First-principles data

Q: What does DFT-LDA give for ZrTaCSi (space group R3m, no. 160)?
A: The theoretical E_gap is 0.00 eV.

Q: What does DFT-LDA give for MgTiS3 (space group P1, no. 1) (+1.5% shear, axes [100] and [010]) (remark: doubtful: the gap is so narrow that the bands may be crossed or inverted)?
A: The theoretical E_gap is 0.05 eV.